Calculated properties

With r²SCAN, we obtain for SiC (F-43m) (in biaxial tension in (110), equal strains in the plane, free along its normal) a strain energy at 0.8% biaxial strain of 2.4 meV/atom, a strain energy at 2% biaxial strain of 14.6 meV/atom, a strain energy at 4% biaxial strain of 56.3 meV/atom, a strain energy at 6% biaxial strain of 121.7 meV/atom, a strain energy at 8% biaxial strain of 207.4 meV/atom and a strain energy at 10% biaxial strain of 310.1 meV/atom. Calculations on Pd (palladium) (Fm-3m) (under uniaxial tension along [111], all other stress components relaxed) with r²SCAN (remark: a lower, probably false magnetic state was set aside; past the first instability in r2SCAN) yield an E_strain at tensile strain ε = 10% of 68.7 meV/atom, an E_strain at tensile strain ε = 12.5% of 103.6 meV/atom, an E_strain at tensile strain ε = 15% of 143.3 meV/atom, an E_strain at tensile strain ε = 17.5% of 186.6 meV/atom, an E_strain at tensile strain ε = 18.8% of 209.3 meV/atom and an E_strain at tensile strain ε = 20% of 232.6 meV/atom. Calculations on NiAl (nickel monoaluminide) (Pm-3m) ((110)[1-10] shear loading, all other σ_ij = 0) with r²SCAN (remark: past the first instability in r2SCAN) yield an E_strain at shear strain γ = 49% of 298.2 meV/atom, an E_strain at shear strain γ = 52.5% of 354.3 meV/atom, an E_strain at shear strain γ = 56% of 412.6 meV/atom, an E_strain at shear strain γ = 57.8% of 441.9 meV/atom and an E_strain at shear strain γ = 59.5% of 470.3 meV/atom. Calculations on CdTe (cadmium telluride) (F-43m) (one-dimensional strain normal to (100), laterally clamped) with r²SCAN yield an E_strain at tensile strain ε = 1.2% of 0.8 meV/atom, an E_strain at tensile strain ε = 3% of 5.0 meV/atom, an E_strain at tensile strain ε = 6% of 19.4 meV/atom, an E_strain at tensile strain ε = 9% of 42.7 meV/atom, an E_strain at tensile strain ε = 12% of 74.1 meV/atom and an E_strain at tensile strain ε = 15% of 112.8 meV/atom. Calculations on P (phosphorus) (Cmce) (black phosphorus structure, a < c < b, uniaxial tension along [100], other stresses relaxed) with r²SCAN+rVV10 yield an E_strain at tensile strain ε = 15% of 143.1 meV/atom, an E_strain at tensile strain ε = 17.5% of 183.2 meV/atom and an E_strain at tensile strain ε = 20% of 227.4 meV/atom. Calculations on BeTe (F-43m) (in tension along [111], other stresses relaxed) with r²SCAN yield an E_strain at tensile strain ε = 1% of 0.8 meV/atom, an E_strain at tensile strain ε = 2.5% of 5.2 meV/atom, an E_strain at tensile strain ε = 5% of 19.8 meV/atom, an E_strain at tensile strain ε = 7.5% of 42.6 meV/atom, an E_strain at tensile strain ε = 10% of 71.6 meV/atom and an E_strain at tensile strain ε = 12.5% of 104.4 meV/atom. Calculations on GaSb (F-43m) (in tension along [110], other stresses relaxed) with r²SCAN yield an E_strain at tensile strain ε = 1% of 0.8 meV/atom, an E_strain at tensile strain ε = 2.5% of 4.7 meV/atom, an E_strain at tensile strain ε = 5% of 18.0 meV/atom, an E_strain at tensile strain ε = 7.5% of 38.2 meV/atom, an E_strain at tensile strain ε = 10% of 64.2 meV/atom and an E_strain at tensile strain ε = 12.5% of 94.6 meV/atom. Calculations on an ordered alloy with Ir substituting for 1 of 16 W atoms in W (tungsten) (Im-3m) (W15Ir cell in Pm-3m, no net charge, uniaxial-stress tension in [100], other stress components zero) with r²SCAN yield an E_strain at tensile strain ε = 1% of 1.9 meV/atom, an E_strain at tensile strain ε = 2.5% of 11.4 meV/atom, an E_strain at tensile strain ε = 5% of 42.3 meV/atom, an E_strain at tensile strain ε = 7.5% of 87.3 meV/atom, an E_strain at tensile strain ε = 10% of 141.2 meV/atom and an E_strain at tensile strain ε = 12.5% of 198.7 meV/atom.